Simulation summary

Formula	Space group	Case	Theory	Remark	Result
amorphous In₂O₃ (a-In₂O₃)	-	O atom (bonded to 4 In; 3.43 Å from the defect) at an O vacancy holding one H (charge +1; as H on metal; the missing O was bonded to 3 In; nearest metals In at 1.6 Å, In at 2.2 Å, In at 2.4 Å, In at 3.1 Å and In at 3.8 Å)	HSE06 on r²SCAN geometries	such values missed their lab check; a learned potential made the glass; includes a lasting rearrangement of the glass; the sign means little, as η is near 1	¹⁷O quadrupolar coupling constant C_Q 1.95 MHz
Ti(HI)NI₃* fragmentation step giving TiNI₃* + HI* on a TiN(100) slab with an N/Ti mixed termination	-	-	optB88-vdW//rev-vdW-DF2	this method puts whole depositions too far uphill	surface reaction energy ΔE, each adsorbate in its own cell -0.13 eV
pristine Cu(111)	-	reaction HfCl4 → HfCl3* + Cl* at a full inhibitor layer of 3-hexyne (bound by hexyne → C6H9* + ½ H2; 2.7 per nm²), surface cell area 1.48 nm², p = 10 Pa	transition-state theory on optB88-vdW//r²SCAN+rVV10	not checked against measurements; the inhibitors move aside, over an unknown barrier; the product can fall back, so it assumes a further step that takes 1 s; with estimated vibrations	log10 of the net rate per site in s⁻¹ at 150 °C, for this reaction in the absence of competing ones -6.8; log10 of the net rate per site in s⁻¹ at 250 °C, for this reaction in the absence of competing ones -7.8; log10 of the net rate per site in s⁻¹ at 350 °C, for this reaction in the absence of competing ones -8.5
an extra Cu atom in borosilicate glass with four B to 15 Si	-	Fermi level at mid-gap	HSE06 on r²SCAN geometries	not checked against measurements; the glass is a bond-switching model	equilibrium charge state 1 e
gas-phase bond fission of SiCl(OSiH₃) yielding Si(OSiH₃) + Cl	-	-	B2GP-PLYP-D3(BJ)//ωB97X-D3(BJ)	not checked against measurements	ΔE_diss(0 K) 4.60 eV
Al₃N₄Y	Cm, no. 8	Ru_Al, atomically ordered alloy, substitution at the 2a Wyckoff site, 4 neighbouring N atoms, average site–N distance 1.95 Å	DFT-HSE06	-	emission bandwidth at 300 K for hole capture by a center of charge 0 0.56 eV
amorphous In-Ga-Zn oxide (In:Ga:Zn = 3:1:2)	-	O atom (bonded to 1 In, 1 Ga and 1 Zn at 1.86 to 2.16 Å), defect-free, quenched sample 3	r²SCAN with semicore states	such values missed their lab check; a learned potential made the glass	¹⁷O quadrupolar coupling constant C_Q 2.77 MHz
P21/c HfO₂	-	epitaxially strained to the (101) plane of the polar phase at 0% biaxial strain, in its own lowest-energy orientation	r²SCAN+rVV10	the monoclinic phase is strongly distorted	ECN(Hf) 5.9; mean Hf bond length 2.095 Å; ECN(O) 3.0; mean O bond length 2.097 Å
bare NiSi(010), in the setting Pnma, whose b is the shortest axis	-	W atom (in F5W; bonded to 5 F, and to Si of the surface) of reacted WF6 (split into F5W (on Si) and F (on Si)), coverage 0.89 per nm²	RPBE ΔSCF on r²SCAN+rVV10 geometries	its lab check passed, but had no case like this; the thin slab distorts; the surface is metastable, as it has a lower form; its calibration, in a metal, may not carry over; other products may be lower; less sure for a transition metal in a compound	E_B(W 4f7/2) (E_F = 0, calibrated to one experimental line) 33.67 eV
an isolated pair of neutral Ag and Te atoms	-	lowest electronic state found, head-on collision, by centre-of-mass energy	scalar-relativistic ωB97M-V	not checked against measurements	r_min(E = 1 eV) 2.008 Å; r_min(E = 3 eV) 1.909 Å; r_min(E = 10 eV) 1.721 Å; r_min(E = 30 eV) 1.497 Å; r_min(E = 100 eV) 1.229 Å; r_min(E = 300 eV) 0.984 Å
the reaction Rh(acac)3(g) + AlCl3(g) + 12 H2(g) → RhAl(s) + 15/2 C2H4(g) + 3 HCl(g) + 6 H2O(g)	-	acac: acetylacetonate	ωB97M-V with measured sublimation enthalpies and rev-vdW-DF2's formation energy of the solid	this method missed its lab check	298 K reaction enthalpy 1.02 eV
vapor-phase conversion of TaBr₅ and BH₃ into TaHBr₄ and BH₂Br by exchange of ligands	-	-	collision-limit rate theory on PBE0-D3(BJ)//ωB97X-D3(BJ)	not checked against measurements; no saddle was found, and the real rate may be far lower	log10 of an upper limit on the rate constant (cm³ molecule⁻¹ s⁻¹) at 100 °C in the high-pressure limit -11.1; log10 of an upper limit on the rate constant (cm³ molecule⁻¹ s⁻¹) at 200 °C in the high-pressure limit -10.4; log10 of an upper limit on the rate constant (cm³ molecule⁻¹ s⁻¹) at 300 °C in the high-pressure limit -10.0; log10 of an upper limit on the rate constant (cm³ molecule⁻¹ s⁻¹) at 400 °C in the high-pressure limit -9.7